DFT results

Ag2O (space group #62)
functional: HSE06
calculated bandgap energy: 0.0 eV
expt.: Ag2O (Pn-3m): band gap = 1.4 eV

Cd3S4Zn (space group #166), at 12 GPa
functional: r2SCAN
median optical transition energy: 5.470 eV

C2GaMn4Zn (space group #187)
functional: MACE-MPA-0 (machine-learned potential)
remark: without LO-TO splitting
highest-frequency Γ mode without LO–TO splitting: 531 cm^-1

Sr2AuAl (space group Amm2)
functional: rev-vdW-DF2
volume: 31 Å3/atom